{"formula": "Ti4SbN2S", "sg": "P-6m2", "xc": "HSEsol", "N(E) within ~0.2 eV of E_F [states/eV per atom]": 0.357}
{"formula": "Sc2Sb", "case": "(101) film, about 7 Å thick, with Cu for the outermost Sc", "xc": "r²SCAN", "WF [eV]": 4.30}
{"formula": "SrMg2Sn2", "sg": "P4/nmm", "case": "(100) surface, 7.1 Å film", "xc": "HSE06", "remark": "doubtful: it includes the strain energy of another functional's geometry", "surface formation energy [J/m2]": 0.60}
{"formula": "Ta3Ru4Al", "sg": "R-3m", "xc": "r²SCAN+rVV10", "N(E) within ~0.2 eV of E_F [states/eV per atom]": 0.756}